Simulation summary

## Pt<sub>4</sub>CrHf (Pmmm, no. 47)
rev-vdW-DF2 results
remark: not the ground state
magnetization M: 0.3 μB per atom

## SrBe2PAs (I4mm)
TM results
E<sub>form</sub>: -0.7 eV per atom

## Tl<sub>3</sub>H<sub>2</sub>F (I4/mmm, no. 139)
hybrid DFT (HSE06) results
remark: doubtful: it relaxed to a cell whose proportions differ from the given one's by over 8%; without LO-TO splitting
ω<sub>max</sub>(Γ): 889 cm-1

## SrP4 (P21/c)
DFT (PBEsol) results
cell volume per atom: 25 Å³/atom